First-principles data

We ran r2SCAN on an O atom (bonded to 3 In and 1 Zn; 3.63 Å from the defect) at an O vacancy holding two H (charge +2; as one H on metal and a hydroxyl; the missing O was bonded to 1 In, 1 Ga and 2 Zn; nearest metals Ga at 1.8 Å, Zn at 2.1 Å, In at 2.3 Å, Zn at 2.5 Å and Zn at 3.3 Å) in amorphous InGaZnO4 quenched at 270 K/ps (remark: such values missed their lab check; a learned potential made the glass) and found that its oxygen-17 quadrupolar coupling C_Q is 1.99 MHz and its electric field gradient asymmetry parameter is 0.46.

When an O atom (bonded to 3 In; 2.87 Å from the defect) at an O vacancy (charge 0; the missing O was bonded to 4 In; nearest metals In at 2.0 Å, In at 2.0 Å, In at 2.5 Å, In at 3.0 Å and Zn at 3.4 Å) in In-Ga-Zn oxide (amorphous, 10:1:1 metal atomic ratio) is calculated with LAK on r2SCAN geometries (remark: such values missed their lab check; a learned potential made the glass; it may ionize in a larger cell), the oxygen-17 quadrupolar coupling C_Q is 4.62 MHz.

When an O atom (bonded to 3 In at 2.04 to 2.10 Å) (the 3rd highest in coupling of 3 such) in amorphous-phase In2O3 (defect-free, melt-quenched sample 1) is calculated with r2SCAN with semicore states (remark: such values missed their lab check; a learned potential made the glass), the oxygen-17 quadrupolar coupling C_Q is 3.55 MHz.

When an O atom (bonded to 3 In and 1 Zn; 4.00 Å from the defect) at interstitial H (charge +1; as a hydroxyl; nearest metals Zn at 2.4 Å, Ga at 2.5 Å, In at 2.6 Å, In at 2.7 Å and In at 2.7 Å) in In-Ga-Zn oxide (amorphous, 2:1:1 metal atomic ratio) is calculated with LAK on r2SCAN geometries (remark: such values missed their lab check; a learned potential made the glass), the oxygen-17 quadrupolar coupling C_Q is 1.74 MHz.